DFT results

According to PBEsol on HSE06 geometries, Be on the Hf site (Be_Hf) in monoclinic HfO₂ (charge -1, spin 1/2, about C1 symmetry, nucleus: O with 3 Hf at 2.05 to 2.10 Å, 2.83 Å from the atom with the most spin) (remark: this charge is never the stable one) has an isotropic ¹⁷O hyperfine coupling a of -4.02 MHz, an axial ¹⁷O hyperfine coupling b (A∥ = a + 2b) of -4.05 MHz, a quadrupole coupling eQVzz/h of ¹⁷O of 0.90 MHz and a net spin on the atom (in its Voronoi cell) of 0.023 electrons.